DFT results

BiAg5Ba2Se3S3 (space group Cm) by hybrid DFT (HSE06) (remark: doubtful: it includes the strain energy of another functional's geometry) => energy of mixing from Ba2Ag5BiS6 and Ba2Ag5BiSe6 in the C2/m structure 7.303 meV/atom